Simulation summary

ZrVCuAgGa4 (space group Pmm2) / BEEF-vdW (remark: doubtful: it includes the strain energy of another functional's geometry) / ZrVCu2Ga4–ZrVAg2Ga4 mixing energy (P4mm endmembers as reference): 23.61 meV per atom
orthorhombic NiCu3(001) (space group Pmmn, #59), 17.2 Å film / r2SCAN / surface energy: 1.73 J/m²
monoclinic Si8C5Ge3 (space group Cm, #8), phosphorus substitutional on germanium (site 1 of 3), 1 in 6 / rev-vdW-DF2 / density of states within about 0.4 eV of the Fermi energy: 0.137 states/eV per atom
rhombohedral BaPdAg2Ga4(10-10) (space group R-3m, #166), 6.3 Å film / PBEsol / surface energy: 0.90 J/m²